Computed values

formula, case, functional, remark, result
hydroxylated α-Al2O3(0001) surface with 15.3 bridging OH groups per nm², "band of the antisymmetric Mo-O stretch of O bonded to two Al and Mo (mixed with the skeletal bend at Al bonded to six O; one mode per cell) at the reacting site before the step O-H* + (O)2MoF4* → (O)3MoF3* + HF (earlier: MoF6 binds at O-H and loses F as HF, then the grafted group loses F as HF to another O-H), cell area 1.4 nm²", r2SCAN+rVV10, "not checked against measurements; less sure, as it couples to atoms that were held", "infrared intensity (per cell, field normal to the surface) 21 km/mol"
clean W(110) surface, "band of the C-O stretch of CO bonded to Mo (the 3rd highest in wavenumber of 3 such; one mode per cell) at the reacting site after the step Mo(CO)6 → Mo(CO)5* + CO*, cell area 1.1 nm²", r2SCAN+rVV10, not checked against measurements; the product may have lower forms, "infrared intensity (per cell, field normal to the surface) 44 km/mol"
β-Si3N4(0001) with 6.0 NH2 and 6.0 NH per nm², "band of the wag of NH2 bonded to Hf and Si (the 2nd highest in wavenumber of 3 such; one mode per cell) at the reacting site after the step N-H* + HfCl4 → N-HfCl3* + HCl, 1.5 nm² cell", r2SCAN+rVV10, not checked against measurements; the product may have lower forms, "infrared intensity (per cell, field normal to the surface) 38 km/mol"
"OH-covered monoclinic HfO2(-111) (2.3 terminal OH nm⁻², 2.3 bridging OH nm⁻²)", "band of the Hf-Cl stretch of Cl bonded to Hf (2 modes per cell) at the reacting site after the step O-HfCl3* + H2O → O-HfCl2(OH)* + HCl (earlier: HfCl4 binds at O-H and loses Cl as HCl), cell area 1.3 nm²", DFT (PBEsol), "not checked against measurements; the product may have lower forms; less sure, as it couples to atoms that were held", "infrared intensity (per cell, field normal to the surface) 17 km/mol"
"hydroxylated monoclinic ZrO2(-111), with 4.5 bridging OH per nm²", "band of the bend of OH bonded to Hf and Zr (mixed with the Hf-O stretch of OH bonded to Hf and Zr; the lower in wavenumber of 2 such; one mode per cell) at the reacting site after the step O-H* + HfCl4 → O-HfCl3* + HCl, 1.3 nm² cell", DFT (PBEsol), "not checked against measurements; the product may have lower forms; rough, from few k-points", "infrared intensity (per cell, summed over both in-plane directions) 78 km/mol"
OH-terminated α-cristobalite SiO2(101) with 4.9 single Si-OH groups per nm², "band of the O-H stretch of OH bonded to Hf and Si (one mode per cell) at the reacting site after the step O-HfCl2(OH)* + H2O → O-HfCl(OH)2* + HCl (earlier: HfCl4 binds at O-H and loses Cl as HCl, then H2O replaces the grafted group's Cl with OH, releasing HCl), cell area 1.6 nm²", DFT (PBEsol), not checked against measurements; the product may have lower forms, "infrared intensity (per cell, field normal to the surface) 11 km/mol"
clean Si(001)-(2×1) surface, "band of the bend of SiH bonded to three Si (2 modes per cell) at the reacting site after the step SiH3Cl(g) → SiH2Cl* + H* (at neighbouring atoms of two dimers in one row (bare Si and bare Ge)), cell area 2.4 nm²", DFT (PBEsol), not checked against measurements; the product may have lower forms, "infrared intensity (per cell, field normal to the surface) 0.1 km/mol"
bare Ru(0001), "band of the umbrella of CH3 bonded to N (mixed with the antisymmetric deformation of CH3 bonded to N; 2 modes per cell) at the reacting site before the step NMe2* → MeN=CH2* + H* (earlier: NMe2 is adsorbed alone), 1.0 nm² cell", rev-vdW-DF2, not checked against measurements, "infrared intensity (per cell, field normal to the surface) 3.1 km/mol"
amorphous InGaZnO4 surface carrying 6.9 × 10¹⁴ OH/cm², "band of the bend of OH bonded to Ga and In (the 4th highest in wavenumber of 4 such; one mode per cell) at the reacting site before the step O-H* + O-AlCl2* → (O)2AlCl* + HCl (earlier: AlCl3 monomer binds at O-H and loses Cl as HCl), cell area 1.2 nm²", r2SCAN+rVV10, "not checked against measurements; one small patch, and a learned potential made the glass; other bonds also changed, which the equation doesn't show", "infrared intensity (per cell, field normal to the surface) 1.2 km/mol"
clean Ir(111) surface, "band of the bend of CH bonded to two C, Ir and Pt (mixed with the C-C stretch of CH bonded to two C and Pt; C-C stretch of CH2 bonded to C and Ir; the 3rd highest in wavenumber of 5 such; one mode per cell) at the reacting site after the step Pt(MeCp)Me3 → C9H15Pt* + H* (Pt(MeCp)Me3 dissociates at a C-H bond of the ring's methyl), cell area 1.0 nm²", DFT (PBEsol), not checked against measurements; the product may have lower forms, "infrared intensity (per cell, field normal to the surface) 0.4 km/mol"
"H-saturated Ge(100)-2×1 (two H per dimer, one on each Ge)", "band of the antisymmetric N-C stretch of CH3 bonded to N (3 modes per cell) at the reacting site after the step Ge-H* + Hf(NMe2)4 → Ge-Hf(NMe2)3* + HNMe2, cell area 1.3 nm²", DFT (PBEsol), not checked against measurements; the product may have lower forms, "infrared intensity (per cell, field normal to the surface) 12 km/mol"
"Si0.5Ge0.5(100) with each dimer bearing OH at its Si end and H at its Ge end, on alternating sides from dimer to dimer along the row", "band of the bend of OH bonded to Si (mixed with the Si-O stretch of OH bonded to Si; motion of the slab's own bonds; one mode per cell) at the reacting site before the step O-H* + Hf(NMe2)4 → O-Hf(NMe2)3* + HNMe2, cell area 1.2 nm²", DFT (PBEsol), not checked against measurements; one random arrangement of the alloy, "infrared intensity (per cell, field normal to the surface) 1.3 km/mol"
clean Rh(111) surface, "band of the torsion of CH3 bonded to three Rh (one mode per cell) at the reacting site after the step InMe3 → InMe2* + Me*, cell area 1.0 nm²", DFT (PBEsol), not checked against measurements; the product may have lower forms, "infrared intensity (per cell, field normal to the surface) 0.0 km/mol"
clean Al(111) surface, "band of the umbrella of CH3 bonded to N (2 modes per cell) at the reacting site after the step SiMe3(NMe2) → SiMe3* + NMe2*, cell area 1.1 nm²", r2SCAN+rVV10, not checked against measurements; the product may have lower forms, "infrared intensity (per cell, field normal to the surface) 1.2 km/mol"
"hydroxylated MgO(111), with 13.1 bridging OH per nm²", "band of the bend of OH bonded to three Mg (the 2nd highest in wavenumber of 4 such; one mode per cell) at the reacting site after the step O-H* + Hf(NMe2)4 → O-Hf(NMe2)3* + HNMe2, cell area 0.9 nm²", DFT (PBEsol), "not checked against measurements; the product may have lower forms; rough, from few k-points", "infrared intensity (per cell, summed over both in-plane directions) 77 km/mol"
bare GaAs(110), "band of the rock of CH3 bonded to Si (the highest in wavenumber of 3 such; 3 modes per cell) at the reacting site after the step SiMe3(NMe2) → SiMe3* + NMe2*, 1.4 nm² cell", rev-vdW-DF2, not checked against measurements; the product may have lower forms, "infrared intensity (per cell, field normal to the surface) 44 km/mol"
clean Mo(110) surface, "band of the skeletal bend at Ru bonded to six C and three Mo (one mode per cell) at the reacting site after the step Ru(dmbd)(CO)3 → Ru(dmbd)(CO)2* + CO* (dmbd = 2,3-dimethylbutadiene), cell area 1.1 nm²", r2SCAN+rVV10, not checked against measurements; the product may have lower forms, "infrared intensity (per cell, field normal to the surface) 0.2 km/mol"